According to r2SCAN+rVV10 on r2SCAN geometries, Ga interstitial in a-Al3O3N (net charge +3, Fermi energy at midgap, cell average over ground-state sites) (remark: not checked against measurements; a learned potential made the glass) has an incorporation energy with respect to bulk Ga of 2.02 eV and a solution energy relative to an isolated Ga atom of -1.01 eV.